Formula & Symmetry & Case & Method & Density of states N(E) averaged over approximately E$_{F}$ ± 0.2 eV [states/eV per atom] \\
\hline
IrTaCa & P4/nmm & (100) slab, 8.9 Å film & BEEF-vdW & 1.098 \\
Ni$_{2}$YMgSi$_{2}$ & P$\bar{3}$m1 & (10$\bar{1}$0) slab, 13.9 Å film & DFT (PBEsol) & 0.611 \\
Sc3Ru3BP2 & P-62m & (10-10) surface, 11.3 Å film & r²SCAN+SOC & 0.431 \\
Sc3Pt2Ga3 & - & (10-10) film, about 12 Å thick (on the ordered crystal's own axes), with Ni for the outermost Pt & HSE06 hybrid DFT & 0.520 \\